First-principles data

We ran r²SCAN + SOC on electrons in tetragonal Na4OBr2 (I4/mmm, tetragonal) and found that its Seebeck coefficient α for a doping density of 1e+18/cm³ at 900 K is -499 uV/K, its Seebeck coefficient α for a doping density of 1e+19/cm³ at 900 K is -304 uV/K and its Seebeck coefficient α for a doping density of 1e+20/cm³ at 900 K is -129 uV/K.